tetragonal TaVO4 (I-4m2), neutral Va_V center, 30-atom simulation cell
functional: PBEsol+DMFT
maximum long-time d-shell magnetic moment in the paramagnetic phase: 1.227 μB
highest instantaneous on-site magnetic moment of the d electrons: 1.715 μB

monoclinic NbSeI3 (C2/c), S_Se center, 1 out of 8
functional: PBEsol+DMFT
maximum long-time d-shell magnetic moment in the paramagnetic phase: 0.066 μB
highest instantaneous on-site magnetic moment of the d electrons: 1.643 μB

cubic tetracobalt nitride (Co4N) (Pm-3m), P_N center, 1 out of 8
functional: PBEsol+DMFT
maximum long-time d-shell magnetic moment in the paramagnetic phase: 1.753 μB
highest instantaneous on-site magnetic moment of the d electrons: 1.932 μB

orthorhombic MnCrSb2O8 (Cmmm), neutral Mn_Sb center, 24-atom simulation cell
functional: PBEsol+DMFT
remark: not the ground state
maximum long-time d-shell magnetic moment in the paramagnetic phase: 3.844 μB
highest instantaneous on-site magnetic moment of the d electrons: 3.931 μB

Pt3Ni4 (Immm), (010) surface, 3.6 Å film
functional: PBEsol+DMFT
maximum long-time d-shell magnetic moment in the paramagnetic phase: 0.847 μB
highest instantaneous on-site magnetic moment of the d electrons: 1.058 μB
mass enhancement factor: 3.149

tetragonal Pd4Zr3P2As2 (I-42m)
functional: PBEsol+DMFT
maximum long-time d-shell magnetic moment in the paramagnetic phase: 0.014 μB
highest instantaneous on-site magnetic moment of the d electrons: 0.834 μB

hexagonal RhTiAs (P-62m)
functional: PBEsol+DMFT
maximum long-time d-shell magnetic moment in the paramagnetic phase: 0.139 μB
highest instantaneous on-site magnetic moment of the d electrons: 1.617 μB
mass enhancement factor: 1.174

trigonal Ga2Fe2S5 (P-3m1)
functional: PBEsol+DMFT
remark: not the ground state
maximum long-time d-shell magnetic moment in the paramagnetic phase: 3.761 μB
highest instantaneous on-site magnetic moment of the d electrons: 3.798 μB

IrV2C, film with its surfaces parallel to the (11-20) planes, approximately 7 Å thick, indexed in the unit cell of the ordered structure
functional: PBEsol+DMFT
maximum long-time d-shell magnetic moment in the paramagnetic phase: 0.344 μB
highest instantaneous on-site magnetic moment of the d electrons: 1.869 μB
mass enhancement factor: 1.215

rhombohedral manganese disulfide (MnS2) (R-3m)
functional: PBEsol+DMFT
maximum long-time d-shell magnetic moment in the paramagnetic phase: 2.813 μB
highest instantaneous on-site magnetic moment of the d electrons: 3.105 μB

beta-magnesium molybdate, Ta_Mg center (site 2 of 2), 1 out of 4
functional: PBEsol+DMFT
maximum long-time d-shell magnetic moment in the paramagnetic phase: 0.787 μB
highest instantaneous on-site magnetic moment of the d electrons: 1.637 μB

cubic WAl15Co16 (Fm-3m)
functional: PBEsol+DMFT
maximum long-time d-shell magnetic moment in the paramagnetic phase: 0.249 μB
highest instantaneous on-site magnetic moment of the d electrons: 1.357 μB